Calculated properties

delafossite AgInO2 in R-3m, Cd substituting for In, 1 in 7 by r2SCAN+D4 → energy of substitution 2.6 eV